DFT results

| Formula | Symmetry | Functional | Remark | Formation energy referenced to the I4/mcm phases of CdCuF4 and ZnCuF4 [meV atom⁻¹] |
|---|---|---|---|---|
| ordered Zn0.5Cd0.5CuF4 | I422 | hybrid DFT (HSE06) | doubtful: it includes the strain energy of another functional's geometry | 5.787 |